Computed values

When FeMo in Pm-3m is calculated with SevenNet-0 (machine-learned potential), the mixing enthalpy (reference states: Mo and Fe, both in space group Im-3m) is 69.55 meV per atom.